Calculated properties

Task: estimate the HSE06 result for LiRbTe in P4/nmm.
Answer: a 4.946 Å, lattice constant c 7.956 Å, mass density 3.755 g/cm^3, average nearest-neighbor distance 3.132 Å and average distance d$_{avg}$ from Rb to the 14 nearest atoms 3.912 Å

Task: estimate the r2SCAN result for I incorporated on the Te sublattice (site 1 of 2) in Cd$_{2}$Mg$_{2}$SeTe$_{3}$ in Pmm2 (substitution level 1/12).
Answer: a 4.611 Å, b lattice parameter 9.033 Å, lattice constant c 6.354 Å, average distance from the dopant site to its 4 nearest neighbors 3.068 Å and relative change in volume per atom 1.516 %

Task: estimate the r2SCAN result for Pt6AgIn in P4/mmm.
Answer: a 3.999 Å and lattice constant c 7.956 Å

Q: What does PBEsol give for As substituting for Si in EuPt2Si2 in C2/m (1 in 12)?
A: The a is 5.596 Å, the b lattice parameter is 9.950 Å, the lattice constant c is 4.206 Å, the average distance from the dopant site to its 5 nearest neighbors is 2.579 Å and the relative change in volume per atom is 0.843 %.

Task: estimate the r2SCAN result for As incorporated on the Ge sublattice (site 1 of 3) in AlMg$_{3}$Ba$_{2}$Ge$_{4}$ in P$\bar{4}$m2 (x_As = 25%).
Answer: a 4.755 Å, lattice constant c 10.77 Å, average distance from the dopant site to its 4 nearest neighbors 2.695 Å and relative change in volume per atom 0.727 %

Q: What does PBEsol give for a (001) surface slab of Mo (around 8 Å in thickness)?
A: The a is 4.995 Å, the b lattice parameter is 4.995 Å, the average nearest-neighbor distance is 2.479 Å and the thickness between the outermost atoms is 7.122 Å.

Q: What does r2SCAN give for Sn incorporated on the Ge sublattice in Sc$_{4}$Ge$_{3}$ in I$\bar{4}$3d (x_Sn = 16.7%)?
A: The a is 8.342 Å, the average distance from the dopant site to its 8 nearest neighbors is 2.960 Å and the relative change in volume per atom is 3.161 %.

Q: What does HSE06 give for Rb3RhF6 in P-1?
A: The a is 6.274 Å, the b lattice parameter is 6.394 Å and the lattice constant c is 6.434 Å.